Calculated properties

MgLaAlO4 (magnesium lanthanum aluminum oxide) (I4mm)
functional: r2SCAN
average volume per atom: 12.0 A^3/atom

CdI2-type hafnium disulphide, [1-100] axis strained uniaxially by +2%
functional: MACE-MPA-0+D3(BJ) (machine-learned potential)
average volume per atom: 21.8 A^3/atom